Computed values

nickel sulfate [Cmcm]
functional: r²SCAN+U and HSE06
vibrational frequency with the highest IR intensity: 975 cm-1
intensity of the strongest IR band: 1318 km/mol
combined IR intensity of all vibrational modes: 4042 km/mol
highest polar longitudinal optical phonon frequency: 1281 cm-1

Sr2CaF6 [Immm]
functional: DFT (r2SCAN)
vibrational frequency with the highest IR intensity: 217 cm-1
intensity of the strongest IR band: 624 km/mol
combined IR intensity of all vibrational modes: 2093 km/mol
highest polar longitudinal optical phonon frequency: 421 cm-1

Y3CuO6 [P-1]
functional: DFT (r2SCAN)
vibrational frequency with the highest IR intensity: 337 cm-1
intensity of the strongest IR band: 1589 km/mol
combined IR intensity of all vibrational modes: 7587 km/mol
highest polar longitudinal optical phonon frequency: 674 cm-1

Mg2VF6 [P42/mnm]
functional: r²SCAN+U and HSE06
vibrational frequency with the highest IR intensity: 456 cm-1
intensity of the strongest IR band: 1019 km/mol
combined IR intensity of all vibrational modes: 2316 km/mol
highest polar longitudinal optical phonon frequency: 602 cm-1

TlSmSe2 [R-3m]
functional: r²SCAN+rVV10 and r²SCAN
vibrational frequency with the highest IR intensity: 124 cm-1
intensity of the strongest IR band: 705 km/mol
combined IR intensity of all vibrational modes: 1042 km/mol
highest polar longitudinal optical phonon frequency: 197 cm-1

Ba2YCu5S6 [C2/m]
functional: DFT (r2SCAN)
vibrational frequency with the highest IR intensity: 195 cm-1
intensity of the strongest IR band: 1069 km/mol
combined IR intensity of all vibrational modes: 3822 km/mol
highest polar longitudinal optical phonon frequency: 386 cm-1

GdCrTeO6 [P-31c]
functional: r²SCAN+U and HSE06
vibrational frequency with the highest IR intensity: 468 cm-1
intensity of the strongest IR band: 2364 km/mol
combined IR intensity of all vibrational modes: 6757 km/mol
highest polar longitudinal optical phonon frequency: 744 cm-1

Ca4Si2O7F2 [P21/c]
functional: DFT (r2SCAN)
vibrational frequency with the highest IR intensity: 969 cm-1
intensity of the strongest IR band: 1435 km/mol
combined IR intensity of all vibrational modes: 8489 km/mol
highest polar longitudinal optical phonon frequency: 1075 cm-1

pekovite (SrSi2B2O8)
functional: DFT (r2SCAN)
vibrational frequency with the highest IR intensity: 930 cm-1
intensity of the strongest IR band: 2321 km/mol
combined IR intensity of all vibrational modes: 11299 km/mol
highest polar longitudinal optical phonon frequency: 1217 cm-1

Ga8O5(BO4)(BO3)3 [Cm]
functional: DFT (r2SCAN)
vibrational frequency with the highest IR intensity: 1316 cm-1
intensity of the strongest IR band: 3122 km/mol
combined IR intensity of all vibrational modes: 23818 km/mol
highest polar longitudinal optical phonon frequency: 1393 cm-1

Ge5F12 [P21/c]
functional: r²SCAN+rVV10 and r²SCAN
vibrational frequency with the highest IR intensity: 506 cm-1
intensity of the strongest IR band: 848 km/mol
combined IR intensity of all vibrational modes: 6255 km/mol
highest polar longitudinal optical phonon frequency: 693 cm-1

Cd3O2Cl2 [P21/c]
functional: DFT (r2SCAN)
vibrational frequency with the highest IR intensity: 408 cm-1
intensity of the strongest IR band: 505 km/mol
combined IR intensity of all vibrational modes: 2387 km/mol
highest polar longitudinal optical phonon frequency: 546 cm-1

gillespite II (BaFeSi4O10)
functional: r²SCAN+U and HSE06
vibrational frequency with the highest IR intensity: 1028 cm-1
intensity of the strongest IR band: 1992 km/mol
combined IR intensity of all vibrational modes: 12018 km/mol
highest polar longitudinal optical phonon frequency: 1262 cm-1

BaBiO2Cl [Cmcm]
functional: DFT (r2SCAN)
vibrational frequency with the highest IR intensity: 303 cm-1
intensity of the strongest IR band: 1260 km/mol
combined IR intensity of all vibrational modes: 2750 km/mol
highest polar longitudinal optical phonon frequency: 583 cm-1

alpha-tin tungstate
functional: DFT (r2SCAN)
vibrational frequency with the highest IR intensity: 512 cm-1
intensity of the strongest IR band: 2235 km/mol
combined IR intensity of all vibrational modes: 10636 km/mol
highest polar longitudinal optical phonon frequency: 854 cm-1

alpha-bismuth triborate [C2]
functional: DFT (r2SCAN)
vibrational frequency with the highest IR intensity: 1388 cm-1
intensity of the strongest IR band: 2759 km/mol
combined IR intensity of all vibrational modes: 10564 km/mol
highest polar longitudinal optical phonon frequency: 1526 cm-1

Sc4Ti3O12 [P1]
functional: DFT (r2SCAN)
vibrational frequency with the highest IR intensity: 381 cm-1
intensity of the strongest IR band: 1983 km/mol
combined IR intensity of all vibrational modes: 26670 km/mol
highest polar longitudinal optical phonon frequency: 805 cm-1

Sr3InAlO6 [R-3c]
functional: DFT (r2SCAN)
vibrational frequency with the highest IR intensity: 323 cm-1
intensity of the strongest IR band: 1994 km/mol
combined IR intensity of all vibrational modes: 7233 km/mol
highest polar longitudinal optical phonon frequency: 627 cm-1

RbY(SeO3)2 [Pnma]
functional: DFT (r2SCAN)
vibrational frequency with the highest IR intensity: 701 cm-1
intensity of the strongest IR band: 1506 km/mol
combined IR intensity of all vibrational modes: 5808 km/mol
highest polar longitudinal optical phonon frequency: 884 cm-1

magnesium indium sulfide [Fd-3m]
functional: DFT (r2SCAN)
vibrational frequency with the highest IR intensity: 210 cm-1
intensity of the strongest IR band: 1782 km/mol
combined IR intensity of all vibrational modes: 3078 km/mol
highest polar longitudinal optical phonon frequency: 376 cm-1

CoIn2SnO6 [R3]
functional: r²SCAN+U and HSE06
vibrational frequency with the highest IR intensity: 443 cm-1
intensity of the strongest IR band: 2370 km/mol
combined IR intensity of all vibrational modes: 6624 km/mol
highest polar longitudinal optical phonon frequency: 651 cm-1

CuPtO2 [Pmna]
functional: r²SCAN and HSE06
vibrational frequency with the highest IR intensity: 600 cm-1
intensity of the strongest IR band: 443 km/mol
combined IR intensity of all vibrational modes: 1360 km/mol
highest polar longitudinal optical phonon frequency: 655 cm-1

elpasolite Cs2NaInF6
functional: DFT (r2SCAN)
vibrational frequency with the highest IR intensity: 182 cm-1
intensity of the strongest IR band: 655 km/mol
combined IR intensity of all vibrational modes: 1691 km/mol
highest polar longitudinal optical phonon frequency: 465 cm-1

Ba3Mn2V4O14F2 [C2/m]
functional: r²SCAN+U and HSE06
vibrational frequency with the highest IR intensity: 821 cm-1
intensity of the strongest IR band: 3284 km/mol
combined IR intensity of all vibrational modes: 15075 km/mol
highest polar longitudinal optical phonon frequency: 962 cm-1

CrTa3(PO4)6 [R3]
functional: r²SCAN+U and HSE06
vibrational frequency with the highest IR intensity: 938 cm-1
intensity of the strongest IR band: 14083 km/mol
combined IR intensity of all vibrational modes: 47707 km/mol
highest polar longitudinal optical phonon frequency: 1306 cm-1

NaBa3TaO6 [R-3c]
functional: DFT (r2SCAN)
vibrational frequency with the highest IR intensity: 281 cm-1
intensity of the strongest IR band: 2615 km/mol
combined IR intensity of all vibrational modes: 9570 km/mol
highest polar longitudinal optical phonon frequency: 602 cm-1

Y3NbO7 [P-1]
functional: DFT (r2SCAN)
vibrational frequency with the highest IR intensity: 388 cm-1
intensity of the strongest IR band: 1124 km/mol
combined IR intensity of all vibrational modes: 13836 km/mol
highest polar longitudinal optical phonon frequency: 752 cm-1

Co(CH4N2S)2(SCN)2 [P-1]
functional: r²SCAN+rVV10 and HSE06
vibrational frequency with the highest IR intensity: 3383 cm-1
intensity of the strongest IR band: 4201 km/mol
combined IR intensity of all vibrational modes: 17348 km/mol
highest polar longitudinal optical phonon frequency: 3553 cm-1

Cu2WO5 [C2/m]
functional: r²SCAN and HSE06
vibrational frequency with the highest IR intensity: 885 cm-1
intensity of the strongest IR band: 1217 km/mol
combined IR intensity of all vibrational modes: 4762 km/mol
highest polar longitudinal optical phonon frequency: 1013 cm-1

SnVO(PO4) [P-1]
functional: r²SCAN+U and HSE06
vibrational frequency with the highest IR intensity: 1045 cm-1
intensity of the strongest IR band: 1486 km/mol
combined IR intensity of all vibrational modes: 8553 km/mol
highest polar longitudinal optical phonon frequency: 1151 cm-1

Tl2Fe(SO4)2·6H2O [P21/c]
functional: r²SCAN+U and HSE06
vibrational frequency with the highest IR intensity: 3326 cm-1
intensity of the strongest IR band: 4517 km/mol
combined IR intensity of all vibrational modes: 29983 km/mol
highest polar longitudinal optical phonon frequency: 3531 cm-1

tantalum oxyphosphate [Cc]
functional: DFT (r2SCAN)
vibrational frequency with the highest IR intensity: 1040 cm-1
intensity of the strongest IR band: 2422 km/mol
combined IR intensity of all vibrational modes: 11193 km/mol
highest polar longitudinal optical phonon frequency: 1241 cm-1